Compound & Space group & Method & Calculated band gap including spin-orbit coupling [eV] \\
\hline
TaWCr$_{2}$ & Fm-3m & DFT-r2SCAN & 0.00 \\
Hf$_{3}$Zr$_{3}$RhSb$_{2}$ & P-62m & DFT-r2SCAN & 0.00 \\
InAlS$_{2}$ & C2/m & DFT-HSE06 & 0.00 \\
La2Au4GeBi & P-3m1 & DFT-r2SCAN & 0.00 \\
Mg$_{3}$Pd$_{12}$Pt & P4/mmm & DFT-r2SCAN & 0.00 \\
Hf$_{3}$VRu$_{4}$ & P4/mmm & DFT-r2SCAN & 0.00 \\
Ag$_{2}$SnSe$_{2}$ & C2/c & r2SCAN+rVV10 & 0.00 \\
Zr$_{4}$AuAlN$_{2}$ & P-6m2 & DFT-r2SCAN & 0.00 \\
Ac$_{2}$MgCrO$_{6}$ & P2$_{1}$/c & DFT-HSE06 & 2.49 \\
TlAg$_{2}$InSe$_{4}$ & I-4 & r2SCAN+rVV10 & 0.00 \\
Ba$_{2}$In$_{3}$Sn & Cm & DFT-r2SCAN & 0.00 \\
Th$_{2}$ScB$_{6}$C$_{3}$ & P6/mmm & DFT-r2SCAN & 0.00 \\
SrPt$_{2}$Ga$_{2}$ & I4/mmm & DFT-r2SCAN & 0.00 \\
ZrAuIn & P63mc & DFT-HSE06 & 0.00 \\
NaCuTe$_{2}$Se$_{4}$ & I-42m & DFT-HSE06 & 0.00 \\
W$_{3}$Cr$_{3}$B$_{4}$ & Amm2 & DFT-r2SCAN & 0.00 \\
Al$_{4}$(P$_{2}$S$_{6}$)$_{3}$ & C2 & DFT-HSE06 & 3.20 \\
Pd$_{3}$Au$_{2}$Bi$_{2}$ & C2/m & DFT-r2SCAN & 0.00 \\
CaBi$_{2}$Cu$_{2}$O$_{4}$Se$_{2}$ & I4/mmm & DFT-HSE06 & 0.00 \\
Li$_{8}$Hg$_{3}$ & R-3m & DFT-r2SCAN & 0.00 \\
InSbTe4 & C2/m & r2SCAN+rVV10 & 0.00 \\
LaGaSb2 & C2221 & DFT-HSE06 & 0.00 \\
La$_{3}$CoGa$_{3}$Sn$_{2}$ & P-62m & DFT-r2SCAN & 0.00 \\
CaThGa$_{3}$ & Cmcm & DFT-r2SCAN & 0.00 \\
Pd$_{2}$RuTe$_{2}$ & Ibam & DFT-HSE06 & 0.00 \\
BaIrGeBi & P4/nmm & r2SCAN+rVV10 & 0.00 \\
AgScSbS$_{4}$ & Imma & DFT-HSE06 & 0.00 \\
YTa$_{4}$C$_{4}$ & I4/m & DFT-r2SCAN & 0.00 \\
BaYBi & I4/mmm & r2SCAN+rVV10 & 0.00 \\
RbKAu$_{2}$Te$_{2}$ & P-3m1 & DFT-HSE06 & 0.00 \\
AuAs$_{3}$ & Pmm2 & DFT-HSE06 & 0.00 \\
In$_{5}$I$_{5}$Br & C2/m & r2SCAN+rVV10 & 0.00 \\